Simulation summary

## Ag₂SnGeBr₆ (space group R3), -3% uniaxial strain along [0001]
r²SCAN results
energy relative to the unstrained cell: 0.860 meV/atom
uniaxial stress, positive in tension: -0.282 GPa

## MgGeP₂ (space group I4̄2d), +0.8% uniaxial strain along [001]
r²SCAN results
mean transverse strain: -0.284 %